rhombohedral ScKSeTe (R3m) | GGA-PBEsol | ΔHf -1.43 eV per atom
tetragonal InZrSe (P4/nmm) | SevenNet-0 (machine-learned potential) | ΔHf -0.77 eV per atom
trigonal Sn2GeSi9 (P3m1) | SCAN | ΔHf 0.13 eV per atom
full-Heusler Fe2TiGe (Fm-3m) | MACE-MPA-0 (machine-learned potential) | ΔHf -0.45 eV per atom
orthorhombic La2Si3 (Imm2) | r2SCAN-L | ΔHf -0.67 eV per atom
orthorhombic Sc4CSe3 (Cmmm) | TM | ΔHf -1.49 eV per atom
monoclinic InSi3C3N (Pm) | GGA-PBEsol | ΔHf -0.20 eV per atom
Ag2PbTiS2Se2 (C2) | PET-MAD-S 1.6 (machine-learned potential) | ΔHf -0.70 eV per atom
orthorhombic In4LaCa (Imm2) | vdW-DF-C09 | ΔHf -0.50 eV per atom
cubic InLaFr2I6 (Fm-3m) | HSE | ΔHf -1.52 eV per atom
tetragonal SnHgAu2Te4 (I-42m) | AM05 (remark: doubtful: it includes the strain energy of another functional's geometry) | ΔHf -0.10 eV per atom
monoclinic Pt5Ru (C2/m) | GGA-PBEsol | ΔHf 0.01 eV per atom
monoclinic Bi3GaSeTe5 (Pm) | rVV10 | ΔHf -0.23 eV per atom
orthorhombic Lu3LaSe4F4 (Imm2) | SevenNet-0 (machine-learned potential) | ΔHf -2.79 eV per atom
Ba4SnSiS8 (Pm) | r²SCAN | ΔHf -1.80 eV per atom
MgZn3Te4 (P-4m2) | SevenNet-l3i5 (machine-learned potential) | ΔHf -0.58 eV per atom
RbKPdBr4 (Pmmm) | rSCAN | ΔHf -1.43 eV per atom
CsLuSeTe (R3m) | PET-MAD-S 1.6 (machine-learned potential) | ΔHf -1.75 eV per atom
monoclinic BeMgCd4S2Se4 (Cm) | SCAN+rVV10 (remark: doubtful: it includes the strain energy of another functional's geometry) | ΔHf -0.85 eV per atom
orthorhombic NbTi (Cmmm) | GGA-PBEsol | ΔHf 0.07 eV per atom
tetragonal ordered VMo0.5W0.5O5 (P-4) | BEEF-vdW (remark: not the ground state; doubtful: it relaxed to a cell whose proportions differ from the given one's by over 8%) | ΔHf -2.23 eV per atom
Zr3Te (Pm-3m) | MACE-MPA-0 (machine-learned potential) | ΔHf -0.35 eV per atom
monoclinic In2TlCsCl4 (P2/m) | LDA (remark: doubtful: it includes the strain energy of another functional's geometry) | ΔHf -1.17 eV per atom
SnGe6C (Cm) | PET-OMAD-S (machine-learned potential) | ΔHf 0.28 eV per atom
Na2HfI6 (R-3) | PET-OMat-S+D3(BJ) (machine-learned potential) | ΔHf -1.38 eV per atom
ZrTaNb2Ge2 (P4mm) | HSE | ΔHf -0.61 eV per atom
rhombohedral Si2Al3 (R-3m) | GGA-PBEsol | ΔHf 0.13 eV per atom
trigonal CoCa2O3 (P-3m1) | optB88-vdW (remark: doubtful: it includes the strain energy of another functional's geometry) | ΔHf -2.46 eV per atom
orthorhombic V2NbZrN4 (Pmm2) | AM05 (remark: doubtful: it includes the strain energy of another functional's geometry) | ΔHf -1.51 eV per atom
Pb2SnBr6 (R-3m) | rSCAN (remark: doubtful: it includes the strain energy of another functional's geometry) | ΔHf -1.08 eV per atom
tetragonal Cu3AgPt2 (P4/mmm) | r²SCAN | ΔHf -0.09 eV per atom
rhombohedral RhCuNa2Cl6 (R3) | optB88-vdW (remark: doubtful: it includes the strain energy of another functional's geometry) | ΔHf -1.26 eV per atom